α-cristobalite SiO2(101) surface with 4.9 single silanol groups per nm², band of the O-H stretch of weakly hydrogen-bonded OH bonded to Si (one mode per cell) at the reacting site before the step O-H* + Si(nPr)Cl3 → O-SiCl3* + C3H8, 1.6 nm² cell / DFT-PBEsol / average length of the bonds undergoing the stretching vibration: 0.985 angstrom
bare Pt(111) surface, aniline adsorbed, 1.07 nm² cell / r²SCAN+rVV10 (remark: its electronic state is in doubt) / nearest-neighbour distance from the molecule's C to surface Pt: 2.14 angstrom / maximum C–C bond elongation in the adsorbed molecule relative to the free molecule: 7 % / adsorbate net charge from Bader analysis: 0.30 e
hexafluorobutadiene adsorbed on bare TiN(100), coverage 0.86 per nm², reacted: split into C4F5 (on Ti) and F (on Ti), 1 C-F bond opened / rev-vdW-DF2 (remark: the same calculation in r2SCAN+rVV10 missed its lab check; other products may be lower) / energy change on reactive adsorption of the gas-phase molecule (negative if exothermic): -3.47 eV
Al(N(CH3)2)F2/NiAl(110) (Al/Ni-terminated) / detailed balance with unit sticking on optB88-vdW//rev-vdW-DF2 (remark: the same calculation in rev-vdW-DF2 missed its lab check on binding energies) / log10 of the rate constant for desorption in s⁻¹ at 200 °C: -6.0 / log10 of the rate constant for desorption in s⁻¹ at 300 °C: -1.8 / log10 of the rate constant for desorption in s⁻¹ at 400 °C: 1.2
gas-phase reaction SnCl3(OiPr) → SnCl3(OH) + propene / transition-state theory on ωB97M(2)//PBE0-D3(BJ) (remark: not checked against measurements) / log10[k∞(200 °C)/s⁻¹]: -11.6 / log10[k∞(300 °C)/s⁻¹]: -7.1 / log10[k∞(400 °C)/s⁻¹]: -3.9
an isolated pair of neutral Nb and Te atoms, lowest electronic state found, relative to the separate atoms / scalar-relativistic ωB97M-V (remark: not checked against measurements) / pair potential V(r) at r = 0.8 Å: 614.0 eV / pair potential V(r) at r = 0.9 Å: 386.2 eV / pair potential V(r) at r = 1 Å: 253.4 eV / pair potential V(r) at r = 1.1 Å: 170.0 eV / pair potential V(r) at r = 1.2 Å: 114.8 eV / pair potential V(r) at r = 1.3 Å: 77.95 eV
the gas-phase reaction WHCl5 → WCl5 + H / PBE0-D3(BJ) (remark: not checked against measurements; spin-orbit coupling is treated only roughly) / enthalpy of bond dissociation at 298 K: 135.7 kJ/mol / ΔS of reaction at T = 298 K and p = 1 bar: 105 J/(mol K)
SiMe2Cl2 adsorbed on bare RuAl(110), coverage 1.00 per nm², intact / r²SCAN+rVV10 (remark: at best metastable, as a reacted form is lower in r2SCAN+rVV10) / sum of the net atomic Bader charges over the adsorbate: -0.02 e / Δφ upon adsorption: -1.42 eV
elementary step CHCHO* + * → C2H2* + O* on Rh(211) / harmonic transition-state theory on RPBE//rev-vdW-DF2 / log10 of the rate constant of the forward reaction in s⁻¹ at 200 °C: 1.7 / log10 of the rate constant of the forward reaction in s⁻¹ at 300 °C: 3.6 / log10 of the rate constant of the forward reaction in s⁻¹ at 400 °C: 4.9 / base-10 logarithm of the per-site reverse rate constant in s⁻¹ at 300 °C and unit coverages: 1.2
the reaction cyclo[CCCH2CHCHCHCHCH]* → cyclo[CCCH2CHCHCCHCH]* + H* on Al/Ir-terminated IrAl(110) / r²SCAN+rVV10//rev-vdW-DF2 (remark: the same calculation in rev-vdW-DF2 missed its lab check) / reaction barrier measured from the adsorbed reactant: 1.37 eV
In-substituted AlN in the layered hexagonal phase, kept flat, with In at 8.33% cation-site occupancy, clamped to the wurtzite phase's (0001) plane at -3% biaxial strain, one quasi-random Al44In4N48 cell / r²SCAN+rVV10 (remark: not checked against measurements) / a-axis length: 3.044 angstrom / c: 4.984 angstrom
gaseous HfCpBr2, name: dibromo(cyclopentadienyl)hafnium / r²SCAN-D4//ωB97X-D3(BJ) (remark: not checked against measurements; a ground state's spin is unsure) / adiabatic electron affinity EA_ad: 0.75 eV / negative-ion vertical detachment energy: 0.89 eV